{"formula": "monoclinic ScAl2InN4", "sg": "Cm", "xc": "PW91", "remark": "doubtful: it includes the strain energy of another functional's geometry", "energy of mixing from Sc3InN4 and Al3InN4 in the C2/m structure [meV/atom]": 47.29}